Simulation summary

When the Bi_Mg defect (site 2 of 2) in rhombohedral Mg2Zn3SSe4 (space group R3m) (1 in 8) is calculated with SevenNet-l3i5 (machine-learned potential), the substitution energy is 2.71 eV.